Electrons in the conduction band of Sr2OI2 (space group Ibam) was studied in r2SCAN + spin-orbit coupling, where its thermopower S with 1e+18 carriers/cm³ at 600 K equals -501 μV K⁻¹, its thermopower S with 1e+19 carriers/cm³ at 600 K equals -305 μV K⁻¹ and its thermopower S with 1e+20 carriers/cm³ at 600 K equals -130 μV K⁻¹.
Electrons in the conduction band of tetragonal calcium titanate was studied in r2SCAN + spin-orbit coupling, where its thermopower S with 1e+18 carriers/cm³ at 600 K equals -734 μV K⁻¹, its thermopower S with 1e+19 carriers/cm³ at 600 K equals -536 μV K⁻¹, its thermopower S with 1e+20 carriers/cm³ at 600 K equals -338 μV K⁻¹ and its thermopower S with 1e+21 carriers/cm³ at 600 K equals -147 μV K⁻¹.
Within HSE06 + spin-orbit coupling, electrons in TiSn7O16 (space group Immm) is found to have a thermopower S with 1e+18 carriers/cm³ at 600 K of -421 μV K⁻¹, a thermopower S with 1e+19 carriers/cm³ at 600 K of -230 μV K⁻¹ and a thermopower S with 1e+20 carriers/cm³ at 600 K of -88 μV K⁻¹.
Within HSE06 + spin-orbit coupling, electrons in the conduction band of Hg3Te2Cl2 (space group I213) is found to have a thermopower S with 1e+18 carriers/cm³ at 600 K of -606 μV K⁻¹, a thermopower S with 1e+19 carriers/cm³ at 600 K of -409 μV K⁻¹, a thermopower S with 1e+20 carriers/cm³ at 600 K of -218 μV K⁻¹ and a thermopower S with 1e+21 carriers/cm³ at 600 K of -73 μV K⁻¹.